First-principles data

Formula	Space group	Case	Functional	Result	experiment
AlBN2	P-4m2	+1.5% biaxial strain in the (001) plane	PBEsol	lattice parameter a 2.838 Å; cell parameter along the c axis 4.086 Å; density 3.321 g/cm3; mean NN distance 1.705 Å; minimum first-shell distance around B 1.657 Å; first-shell B bond distance (max.) 1.657 Å	-
rock salt caesium fluoride	Fm-3m	-	PET-OMAD-S (machine-learned potential)	VRH Poisson's ratio 0.313; v_L (polycrystal) 2.909 km s⁻¹; transverse sound velocity v_t of the polycrystalline aggregate 1.519 km s⁻¹; Θ_D (elastic) 170.2 K	Poisson's ratio = 0.323 (NaCl structure, polycrystal, 298 K, Voigt-Reuss-Hill average of single-crystal constants, from single-crystal elastic constants), Debye temperature = 245 K (from measurements near half the Debye temperature)
2H-CuInO2	P63/mmc	at 8 GPa	HSE06	calculated direct band gap 2.896 eV	-
hexagonal LaPd2	P6/mmm	-	PBEsol	electronic DOS in a window of about ±0.2 eV centered on the Fermi energy 0.612 states/eV per atom; average band velocity magnitude at E_F 4.149 10⁵ m/s; direction-averaged Drude plasma frequency 3.993 eV; ω_p (basal plane) 4.214 eV; ω_p ∥ c 3.510 eV; orientationally averaged ρλ figure of merit 15.44 10⁻¹⁶ Ω m²	-